First-principles data

## bixbyite Y2O3, point defect V_Y, charge 0, spin 1/2, on the Y site with 6 O at a mean 2.28 Å, about C2 symmetry, nucleus: O with 4 Y at 2.29 to 2.31 Å, 2.87 Å from the atom with the most spin, mean of 2 alike
PBEsol on HSE06 geometries results
¹⁷O A_iso: -2.84 MHz
oxygen-17 anisotropic hyperfine constant b, defined by A∥ = a + 2b: -4.91 MHz
nuclear quadrupole coupling constant of ¹⁷O: 1.04 MHz
spin-up minus spin-down electron count in the atom's Voronoi cell: 0.030 electrons

## the reaction cyclo[CH(O)CHCHCHCH]* → CHCHCHCHCHO* on Cu(111)
harmonic transition-state theory on optB88-vdW//rev-vdW-DF2 results
remark: the same calculation in rev-vdW-DF2 missed its lab check on barriers
log10(k_1/s⁻¹), forward step, T = 200 °C: 5.3
log10(k_1/s⁻¹), forward step, T = 300 °C: 6.7
log10(k_1/s⁻¹), forward step, T = 400 °C: 7.7
log10 of the reverse rate coefficient in s⁻¹ at 300 °C: 7.2

## dissociation of GaHI into GaI and H in the gas phase
PBE0-D3(BJ)//ωB97X-D3(BJ) results
remark: not checked against measurements
bond dissociation energy D_0: 1.06 eV

## bare (0001) face of ruthenium, full inhibitor layer of pinacolborane (bound by HBpin → BC6H12O2* + ½ H2), 1.57 nm² periodic slab, molecular surface concentration 2.5 nm⁻²
r2SCAN+rVV10 results
average boron–ruthenium distance for the bonds that attach the adsorbate to the surface: 2.29 Å
average carbon–ruthenium distance for the bonds that attach the adsorbate to the surface: 2.28 Å
average oxygen–ruthenium distance for the bonds that attach the adsorbate to the surface: 2.26 Å
mean net Bader charge of the largest adsorbed fragment per molecule: -0.62 e
change in the cell's dipole moment from the uninhibited surface (positive if its positive end points outward): 1.80 e Å

## electron-induced loss of a singly charged iodine cation from gas-phase VCl3I leaving neutral VCl3 and 2 free electrons
ωB97M-V//ωB97X-D3(BJ) results
remark: not checked against measurements; unsure, as CCSD(T) disagrees; includes a large, rough spin-orbit shift
0 K thermochemical threshold energy: 11.68 eV

## gas-phase reaction GaCl2(O2CH) → GaHCl2 + CO2
r2SCAN-D4//PBE0-D3(BJ) results
remark: not checked against measurements
reaction enthalpy at 298 K: 72.6 kJ/mol

## HfO2/SiO2 on (001) Si0.75Ge0.25 coherently strained to silicon, Si atom (bonded to 2 Si at 2.33 to 2.39 Å and 2 Ge at 2.39 to 2.40 Å; 3.1 Å into the Si0.75Ge0.25 from the Si0.75Ge0.25/SiO2 interface at the channel's lower face) in a stack
HSE06 ΔSCF results
remark: atoms' shifts narrowly missed their lab check; one small model of the interface; the alloy is an ordered stand-in; the frozen core made Si's shifts 12% too large in test molecules
Si 2p chemical shift from the average binding energy in the bulk-like region of the Si0.75Ge0.25: 0.06 eV

## the reaction CH2ICH* → CH2CH* + I* on Mo(110)
harmonic transition-state theory on optB88-vdW//rev-vdW-DF2 results
remark: the same calculation in rev-vdW-DF2 missed its lab check on barriers; no saddle, as the path falls straight to the products; a reactant or product has no intact minimum
log10(k_rev/s⁻¹) at 300 °C, per site at unit coverages: -12.8

## a-Si3N4 with 4.3 NH2/nm² and 4.3 NH/nm², reaction N-H* + WCl5 → N-WCl4* + HCl at a full inhibitor layer of acetylacetone (enol) (bound by Hacac + NH2* → C5H7O2* + NH3; 3.4 per nm²), in-plane cell area 1.16 nm²
rev-vdW-DF2//r2SCAN+rVV10 results
remark: not checked against measurements; a structure isn't fully relaxed; from a constrained structure, not a true saddle; its edge-sharing tetrahedra may be unusually reactive; one patch of a glass that a learned potential made; other bonds change too; the slab has a lower form
transition-state level, with the zero of energy at the separated reactants: 2.86 eV
energy barrier with respect to the adsorbed state: 4.41 eV
change in transition-state energy on inhibition, inhibited minus uninhibited, most favourable site on each surface: 4.16 eV

## electron-impact dissociative attachment of SiH2(OSiH3) gas forming SiH(OSiH3) and H⁻
r2SCAN-D4//ωB97X-D3(BJ) results
remark: not checked against measurements
0 K thermochemical threshold energy: 2.01 eV

## transition state for the gas-phase ligand-exchange reaction CuCl + SiH2Cl2 → CuH + SiHCl3, on the singlet surface
ωB97X-D3(BJ) results
magnitude of the imaginary wavenumber: 155 cm^-1
length of the additional Cu-Si bond between the two reactants: 2.27 Å
Mayer bond order of the additional Cu–Si bond between the two reactants: 0.62
total Hirshfeld charge of the reactant 1 fragment: 0.13 e

## CH3CH2CH2CH2(ads) → CH3CH2CH2CH(ads) + H(ads) on the Co(0001) surface
optB88-vdW//rev-vdW-DF2 results
remark: not checked against measurements
energy change of the surface reaction, each species adsorbed on its own: -0.10 eV

## gas-phase dissociation Sn(vinyl)2⁻ → Sn(vinyl) + C2H3⁻
ωB97M-V//ωB97X-D3(BJ) results
remark: not checked against measurements
reaction energy for dissociation at 0 K: 3.11 eV

## Cu2O(100) with 5.6 bridging OH per nm² (a model of copper's native oxide), reaction O-[C4H12NSi]* + MoCl5 → O-MoCl4* + [C4H12NSi]Cl at a full inhibitor layer of bis(dimethylamino)dimethylsilane (bound by SiMe2(NMe2)2 + H* → SiC4H12N* + C2H7N; 1.4 per nm²), 1.43 nm² cell
HSE06-D3(BJ)//r2SCAN+rVV10 results
remark: not checked against measurements; its electronic state is in doubt
energy barrier with respect to the adsorbed state: 2.31 eV
reaction energy from the separated reactants to the adsorbed products: -1.26 eV
reaction energy from the separated reactants to the separated products: -1.47 eV

## the product complex of the gas-phase protolysis Pt(CH3)2(cod) + HCOOH → Pt(HCOO)(CH3)(cod) + CH4, singlet; cod: 1,5-cyclooctadiene
ωB97X-D3(BJ) results
H-C internuclear distance for the bond formed in going from reactants to products: 1.10 Å
MBO of the H–C bond that forms in the reaction: 0.97

## amorphous InGaZnO4 of low density (5.53 g/cm³), O atom (bonded to 1 Ga and 3 Zn at 1.93 to 2.36 Å), defect-free, quenched sample 5
HSE06 on r2SCAN geometries results
remark: such values missed their lab check; a learned potential made the glass
¹⁷O QCC (C_Q): 3.75 MHz

## Al,P co-doped antipolar orthorhombic Pbca Hf0.5Zr0.5O2 with 9.38% Al and 9.38% P on the cation sites, fully relaxed, single Hf13Zr13Al3P3O64 SQS
r2SCAN+rVV10 results
remark: not checked against measurements
shortest cell edge in the pseudocubic setting: 4.953 Å
intermediate pseudo-cubic cell parameter: 5.117 Å
longest cell edge in the pseudocubic setting: 5.201 Å

## β-Ga2O3 in No. 12, point defect N_i, net spin moment: 1 μB for charge +2, 2 μB for charge +1, metastable defect configuration for charge +2
HISS + one-dimensional multiphonon theory with HSE06 coupling results
remark: the host also self-traps holes; other routes probably dominate; the repulsion is overstated; such values missed their lab check badly, and real capture can be far faster
direct non-radiative multiphonon capture cross-section for holes at room temperature, defect initially in charge state +1: 1.5e-20 cm²

## gas-phase DEA reaction InHI + e⁻ → InI⁻ + H
r2SCAN-D4//ωB97X-D3(BJ) results
remark: not checked against measurements
0 K thermochemical threshold energy: 0.23 eV

## TaAl3 in No. 139, point defect V_Ta, tetragonal D0_22-ordered, space group I4/mmm (No. 139)
PBEsol + defect scattering theory results
remark: not checked against measurements; only the initial slope, as a whole at.% may add far less; spin-orbit coupling would change it
direction-averaged residual resistivity per atomic percent in the dilute limit: 73.4 μΩ cm per at.%

## α-cristobalite SiO2(101) with 4.9 single silanols per nm², band of the O-C stretch of CH3 bonded to O (mixed with the Hf-O stretch of O bonded to C and Hf; the highest in wavenumber of 3 such; one mode per cell) at the reacting site after the step O-H* + Hf(OMe)4 → O-Hf(OMe)3* + MeOH, 1.6 nm² cell
DFT-PBEsol results
remark: the product may have lower forms
mean internuclear distance r of the bonds taking part in the stretch: 1.394 Å

## dissociative electron capture by HNO3 in the gas phase giving NO2 + OH⁻, parent molecule: nitric acid
CCSD(T)//ωB97X-D3(BJ) results
remark: not checked against measurements
0 K thermochemical threshold energy: 0.25 eV

## AlN(10-10), with one NH2 on each top Al and one H on each top N, gain peak (mostly the antisymmetric N-H stretch of weakly hydrogen-bonded NH2 bonded to Al) in the infrared difference spectrum (after less before, reacting groups only, field normal to the surface, 20 cm-1 line width) of the step N-H* + MoO2Cl2 → N-MoO2Cl* + HCl, 0.9 nm² cell
r2SCAN+rVV10 results
remark: not checked against measurements; the product may have lower forms
IR intensity increase ΔI per cell, as one line of the same peak height: 4.5 km/mol

## third transition state in the aqueous cleavage of the Si-O bond of SiF3-OSi(NH2)3 (a cluster model of silicon oxynitride) by HF, 3 further explicit waters, etchant at 1 mol/L, associative path; at this point: Si-F forms and H transfer
B3LYP-D4/C-PCM results
Si–O(leaving group) distance: 1.713 Å
magnitude of the imaginary wavenumber: 137 cm^-1
length of the partially formed Si-F bond: 2.290 Å
angle between the forming bond and the leaving-group bond: 86 degrees

## otherwise H-covered Si(001) with a (2×1) reconstruction, reaction Si3H8(g) → Si2H5* + SiH3* (dissociative adsorption; Si2H5 goes to the Ge atom and SiH3 to the Si atom) at the two atoms of one dimer (bare Si and bare Ge), in-plane supercell area 2.36 nm²
ωB97M-V//r2SCAN+rVV10 results
remark: r2SCAN+rVV10 missed its lab check on barriers
activation energy with respect to the adsorbed reactant: 0.37 eV
ΔE‡ measured from the infinitely separated reactants: -0.39 eV
barrier for the reverse reaction: 2.33 eV
overall reaction barrier, maximum energy rise from any state to a subsequent state: 0.37 eV

## amorphous HfO2 with 6.7 OH per nm², reaction MeSH → SMe* + H* (by S-H scission; MeSH = methanethiol), 1.19 nm² cell, gas at 10 Pa
transition-state theory on HSE06-D3(BJ)//r2SCAN+rVV10 results
remark: r2SCAN+rVV10 missed its lab check on sticking probabilities; one patch of a glass that a learned potential made; other bonds change too; the product can fall back, so it assumes a further step that takes 1 s; with estimated vibrations
log10 of the net turnover frequency in s⁻¹ at 150 °C, neglecting competing reactions: -2.7
log10 of the net turnover frequency in s⁻¹ at 250 °C, neglecting competing reactions: -4.5
log10 of the net turnover frequency in s⁻¹ at 350 °C, neglecting competing reactions: -5.8
log10 of the net turnover frequency in s⁻¹ at 450 °C, neglecting competing reactions: -6.6

## gas-phase oxidative addition Rh(MeCp) + SiH2Cl2 → Rh(SiH2Cl)(MeCp)Cl
ωB97X-D3(BJ) results
Hirshfeld charge of the rhodium atom in the product: 0.28 e

## α-Al2O3 in No. 167, point defect Sn_Al, charge state -1, free-carrier scattering neglected, defect concentration 1 × 10²⁰ cm⁻³, directionally averaged
HSE06 (partly with r2SCAN force constants) + T-matrix and Boltzmann transport results
remark: the same calculation in r2SCAN missed its lab check on dopants that give free carriers; the defect's scattering is probably a little low; may not be converged in the phonon mesh
κ_ph at room temperature for a 20 nm phonon-boundary scattering length: 10.1 W/(m K)
κ_ph at room temperature for a 100 nm phonon-boundary scattering length: 15.0 W/(m K)
κ_ph at room temperature for a 1000 nm phonon-boundary scattering length: 20.9 W/(m K)

## isolated Cu atom on bare Si(100) with tilted surface dimers in p(2×2) order
r2SCAN+rVV10 results
remark: the adatom is metastable, as it's lower once it enters or rearranges the surface
distance to the closest Si atom at the energetically most favorable site: 2.24 Å
adsorption height at the most stable site, measured from the clean surface's topmost atom: 0.87 Å
Bader charge at the lowest-energy site: -0.04 e
absolute Hirshfeld spin moment of the adatom at its most stable site: 0.02 μB

## Ga dangling-bond centre with two As and one O neighbours near the interface of Al2O3 and cation-terminated In0.5Ga0.5As(001), 0.5 Å into the In0.5Ga0.5As from interface 2, the lower cation-terminated (001) face of In0.5Ga0.5As against Al2O3, total charge 0, reaction: among the atoms of Ga• + HF, a step that breaks In-As, In-F, Al-O and O-H and forms Ga-F, In-H and Al-F
DFT-HSE06 results
remark: one path at one site in one model; the products have a lower arrangement; not checked against measurements
FS energy referenced to the separated reactants, neutral dangling bond and gas-phase HF: 0.13 eV

## isolated Cu atom on substrate-free 1T-SnS2 single layer with a cross-layer S vacancy pair on nearest-neighbour top and bottom sites, adsorption site, 46-atom periodic sheet
r2SCAN+rVV10 results
highest occupied level relative to vacuum on the atom side: -5.83 eV
ε_LUMO relative to E_vac on the atom's side: -5.41 eV

## layered hexagonal (held flat) Al0.75Sc0.25N with Si on 18.8% of the cation sites and compensating vacancies on 6.25% of the cation sites, stress-free, one quasi-random Al24Sc12Si9N48 cell
DFT-r2SCAN results
remark: not checked against measurements
unit-cell dimension a: 3.360 Å
lattice constant c: 4.262 Å